Simulation summary

Formula & System & Functional & Remark & Result \\
\hline
Hf-doped ZnO (P63mc, 1.39% of Zn sites substituted, 5.9×10²⁰ cm⁻³) & periodic array of neutral dopants, at the undoped r2SCAN lattice, no spin-orbit coupling & LAK on r2SCAN geometries & the same calculation in HSE06 missed its lab check & conductivity effective mass along c (pristine host, rigid-band model, same electron density) 0.458 m_0; rigid-band optical mass m*$_{opt}$ perpendicular to c of the undoped crystal at matched electron density 0.475 m_0 \\
heavily aluminum-doped Si$_3$Ge (P-4m2) with 12.5% germanium-site substitution (1.5×10²¹ cm⁻³) & ordered alloy, periodic array of neutral dopants, at the undoped r2SCAN lattice, no spin-orbit coupling & HSE06 on r2SCAN geometries & this method missed its lab check & rigid-band c-axis hole optical mass of the dopant-free host at the same carrier concentration 0.374 m_0; optical effective mass perpendicular to the c axis of the undoped host in the rigid-band approximation at the same hole concentration 0.375 m_0 \\
hydrogen-doped SnO$_2$ (space group P42/mnm) with 3.12% of the oxygen substituted (1.7×10²¹ dopant atoms/cm³) & periodic array of neutral dopants, at the undoped r2SCAN lattice, no spin-orbit coupling & TASK on r2SCAN geometries & the same calculation in HSE06 missed its lab check & conductivity effective mass along c (pristine host, rigid-band model, same electron density) 0.406 m_0; rigid-band optical mass m*$_{opt}$ perpendicular to c of the undoped crystal at matched electron density 0.490 m_0 \\
As-doped Si$_3$Ge (P-4m2, 6.25% of Ge sites substituted, 7.5×10²⁰ cm⁻³) & ordered alloy, periodic array of neutral dopants, at the undoped r2SCAN lattice, no spin-orbit coupling & TASK on r2SCAN geometries & the same calculation in HSE06 missed its lab check & conductivity effective mass along c (pristine host, rigid-band model, same electron density) 0.404 m_0; rigid-band optical mass m*$_{opt}$ perpendicular to c of the undoped crystal at matched electron density 0.450 m_0 \\
Zn-doped GaN (P63mc, 1.39% of Ga sites substituted, 6.1×10²⁰ cm⁻³) & periodic array of neutral dopants, at the undoped r2SCAN lattice, no spin-orbit coupling & LAK on r2SCAN geometries & the same calculation in HSE06 missed its lab check & rigid-band c-axis hole optical mass of the dopant-free host at the same carrier concentration 1.55 m_0; optical effective mass perpendicular to the c axis of the undoped host in the rigid-band approximation at the same hole concentration 1.46 m_0 \\
Zr-doped ZnO (P63mc, 2.08% of Zn sites substituted, 8.8×10²⁰ cm⁻³) & periodic array of neutral dopants, at the undoped r2SCAN lattice, no spin-orbit coupling & TASK on r2SCAN geometries & the same calculation in HSE06 missed its lab check & conductivity effective mass along c (pristine host, rigid-band model, same electron density) 0.491 m_0; rigid-band optical mass m*$_{opt}$ perpendicular to c of the undoped crystal at matched electron density 0.513 m_0 \\
InGaZnO4 (R3m) with H on 6.25% of the O sites (3.1×10²¹ cm⁻³) & crystal with Ga and Zn in separate layers, periodic array of neutral dopants, site beside 1 Ga and 3 Zn, at the undoped r2SCAN lattice, no spin-orbit coupling & LAK on r2SCAN geometries & the same calculation in HSE06 missed its lab check & conductivity effective mass along c (pristine host, rigid-band model, same electron density) 0.960 m_0; rigid-band optical mass m*$_{opt}$ perpendicular to c of the undoped crystal at matched electron density 0.555 m_0 \\
P63mc phase of ZnO incorporating 1.2×10²¹ Si atoms per cm³ in place of 2.78% of its Zn atoms & periodic array of neutral dopants, at the undoped r2SCAN lattice, no spin-orbit coupling & r²SCAN & the same calculation in HSE06 missed its lab check & conductivity effective mass along c (pristine host, rigid-band model, same electron density) 0.551 m_0; rigid-band optical mass m*$_{opt}$ perpendicular to c of the undoped crystal at matched electron density 0.573 m_0 \\
P63mc 4H-SiC with 2.08% As occupancy of the Si sublattice (1.0×10²¹ cm⁻³) & periodic array of neutral dopants, site beside 4 C (quasi-cubic), at the undoped r2SCAN lattice, site symmetry 3m, no spin-orbit coupling & TASK on r2SCAN geometries & the same calculation in HSE06 missed its lab check; another form is close in energy, and other methods may prefer it & conductivity effective mass along c (pristine host, rigid-band model, same electron density) 0.554 m_0; rigid-band optical mass m*$_{opt}$ perpendicular to c of the undoped crystal at matched electron density 0.371 m_0 \\
antimony-doped SnO$_2$ (space group P42/mnm) with 6.25% of the tin substituted (1.7×10²¹ dopant atoms/cm³) & periodic array of neutral dopants, at the undoped r2SCAN lattice, no spin-orbit coupling & r²SCAN & the same calculation in HSE06 missed its lab check & conductivity effective mass along c (pristine host, rigid-band model, same electron density) 0.399 m_0; rigid-band optical mass m*$_{opt}$ perpendicular to c of the undoped crystal at matched electron density 0.489 m_0 \\
2H-WSe$_2$ (space group P63/mmc) with Ta replacing 3.12% of the W atoms (5.0×10²⁰ cm⁻³) & bulk layered crystal, periodic array of neutral dopants, at the undoped r2SCAN+rVV10 lattice, no spin-orbit coupling & r2SCAN on r2SCAN+rVV10 geometries & the same calculation in HSE06 missed its lab check & rigid-band c-axis hole optical mass of the dopant-free host at the same carrier concentration 1.22 m_0; optical effective mass perpendicular to the c axis of the undoped host in the rigid-band approximation at the same hole concentration 0.778 m_0 \\
S-doped GaN (P63mc, 1.39% of N sites substituted, 6.1×10²⁰ cm⁻³) & periodic array of neutral dopants, at the undoped r2SCAN lattice, no spin-orbit coupling & LAK on r2SCAN geometries & the same calculation in HSE06 missed its lab check & conductivity effective mass along c (pristine host, rigid-band model, same electron density) 0.346 m_0; rigid-band optical mass m*$_{opt}$ perpendicular to c of the undoped crystal at matched electron density 0.388 m_0 \\
P63mc phase of ZnO incorporating 1.2×10²¹ Nb atoms per cm³ in place of 2.78% of its Zn atoms & periodic array of neutral dopants, at the undoped r2SCAN lattice, site symmetry m, no spin-orbit coupling & TASK on r2SCAN geometries & the same calculation in HSE06 missed its lab check; another form is close in energy, and other methods may prefer it & conductivity effective mass along c (pristine host, rigid-band model, same electron density) 0.447 m_0; rigid-band optical mass m*$_{opt}$ perpendicular to c of the undoped crystal at matched electron density 0.467 m_0 \\
P63mc phase of GaN incorporating 2.7×10²¹ Mg atoms per cm³ in place of 6.25% of its Ga atoms & periodic array of neutral dopants, at the undoped r2SCAN lattice, no spin-orbit coupling & r²SCAN & the same calculation in HSE06 missed its lab check & rigid-band c-axis hole optical mass of the dopant-free host at the same carrier concentration 1.42 m_0; optical effective mass perpendicular to the c axis of the undoped host in the rigid-band approximation at the same hole concentration 1.44 m_0 \\
2H-MoSe$_2$ (space group P63/mmc) with Nb replacing 4.17% of the Mo atoms (6.7×10²⁰ cm⁻³) & bulk layered crystal, periodic array of neutral dopants, at the undoped r2SCAN+rVV10 lattice, no spin-orbit coupling & HSE06 on r2SCAN+rVV10 geometries & this method missed its lab check & rigid-band c-axis hole optical mass of the dopant-free host at the same carrier concentration 1.23 m_0; optical effective mass perpendicular to the c axis of the undoped host in the rigid-band approximation at the same hole concentration 0.806 m_0 \\
P63mc 4H-SiC with 2.08% Ga occupancy of the Si sublattice (1.0×10²¹ cm⁻³) & periodic array of neutral dopants, site beside 4 C (hexagonal), at the undoped r2SCAN lattice, site symmetry 3m, no spin-orbit coupling & HSE06 on r2SCAN geometries & this method missed its lab check; another form is close in energy, and other methods may prefer it & rigid-band c-axis hole optical mass of the dopant-free host at the same carrier concentration 0.959 m_0; optical effective mass perpendicular to the c axis of the undoped host in the rigid-band approximation at the same hole concentration 1.08 m_0 \\
Si3Ge (P-4m2) with P on 12.5% of the Ge sites (1.5×10²¹ cm⁻³) & ordered alloy, periodic array of neutral dopants, at the undoped r2SCAN lattice, no spin-orbit coupling & HSE06 on r2SCAN geometries & this method missed its lab check & conductivity effective mass along c (pristine host, rigid-band model, same electron density) 0.470 m_0; rigid-band optical mass m*$_{opt}$ perpendicular to c of the undoped crystal at matched electron density 0.435 m_0 \\
P63mc phase of ZnO incorporating 2.6×10²¹ Hf atoms per cm³ in place of 6.25% of its Zn atoms & periodic array of neutral dopants, at the undoped r2SCAN lattice, no spin-orbit coupling & HSE06 on r2SCAN geometries & this method missed its lab check & conductivity effective mass along c (pristine host, rigid-band model, same electron density) 0.639 m_0; rigid-band optical mass m*$_{opt}$ perpendicular to c of the undoped crystal at matched electron density 0.683 m_0 \\
heavily gallium-doped Si$_3$Ge (P-4m2) with 12.5% germanium-site substitution (1.5×10²¹ cm⁻³) & ordered alloy, periodic array of neutral dopants, at the undoped r2SCAN lattice, no spin-orbit coupling & HSE06 on r2SCAN geometries & this method missed its lab check & rigid-band c-axis hole optical mass of the dopant-free host at the same carrier concentration 0.374 m_0; optical effective mass perpendicular to the c axis of the undoped host in the rigid-band approximation at the same hole concentration 0.375 m_0 \\
2H-MoS$_2$ (space group P63/mmc) with P replacing 2.08% of the S atoms (7.7×10²⁰ cm⁻³) & bulk layered crystal, periodic array of neutral dopants, at the undoped r2SCAN+rVV10 lattice, no spin-orbit coupling & LAK on r2SCAN+rVV10 geometries & the same calculation in HSE06 missed its lab check & rigid-band c-axis hole optical mass of the dopant-free host at the same carrier concentration 1.05 m_0; optical effective mass perpendicular to the c axis of the undoped host in the rigid-band approximation at the same hole concentration 0.781 m_0 \\
Zn-doped GaN (P63mc, 2.08% of Ga sites substituted, 9.2×10²⁰ cm⁻³) & periodic array of neutral dopants, at the undoped r2SCAN lattice, no spin-orbit coupling & TASK on r2SCAN geometries & the same calculation in HSE06 missed its lab check & rigid-band c-axis hole optical mass of the dopant-free host at the same carrier concentration 1.43 m_0; optical effective mass perpendicular to the c axis of the undoped host in the rigid-band approximation at the same hole concentration 1.40 m_0 \\
P63mc 4H-SiC with 2.08% P occupancy of the C sublattice (1.0×10²¹ cm⁻³) & periodic array of neutral dopants, site beside 4 Si (hexagonal), at the undoped r2SCAN lattice, site symmetry 3m, no spin-orbit coupling & HSE06 on r2SCAN geometries & this method missed its lab check; another form is close in energy, and other methods may prefer it & conductivity effective mass along c (pristine host, rigid-band model, same electron density) 0.616 m_0; rigid-band optical mass m*$_{opt}$ perpendicular to c of the undoped crystal at matched electron density 0.364 m_0 \\
rhombohedral InGaZnO$_4$ (R3m) with Hf substituting for 11.1% of the Ga (1.4×10²¹ dopants per cm³) & crystal with Ga and Zn in separate layers, periodic array of neutral dopants, at the undoped r2SCAN lattice, no spin-orbit coupling & r²SCAN & the same calculation in HSE06 missed its lab check & conductivity effective mass along c (pristine host, rigid-band model, same electron density) 0.519 m_0; rigid-band optical mass m*$_{opt}$ perpendicular to c of the undoped crystal at matched electron density 0.444 m_0 \\
phosphorus-doped SnO$_2$ (space group P42/mnm) with 4.17% of the tin substituted (1.1×10²¹ dopant atoms/cm³) & periodic array of neutral dopants, at the undoped r2SCAN lattice, no spin-orbit coupling & LAK on r2SCAN geometries & the same calculation in HSE06 missed its lab check & conductivity effective mass along c (pristine host, rigid-band model, same electron density) 0.358 m_0; rigid-band optical mass m*$_{opt}$ perpendicular to c of the undoped crystal at matched electron density 0.439 m_0 \\